{"formula": "Pt2Ni4AlGe5", "sg": "I4/mmm", "xc": "DFT (r2SCAN)", "mean density of states in a window of roughly ±0.4 eV centred on EF [states/eV per atom]": 0.404}